Within DFT (LDA), the neutral oxygen interstitial in K2RuF6 (potassium ruthenium fluoride) (#164) (27 atoms/cell) is found to have a density of states within about 0.4 eV of the Fermi energy of 0.417 states/eV per atom, a spin polarization near the Fermi level of -61.56 %, a total magnetization of the cell of 5.162 Bohr magnetons and a largest single-site spin moment (m_max) of 1.570 Bohr magnetons.
The (1 1 0) surface plane of Hf-Nb-Mn-Co compound HfNbMnCo (#216) (4.3 Å thin film) was studied in DFT-PBEsol, where its surface energy γ equals 2.2 J/m^2.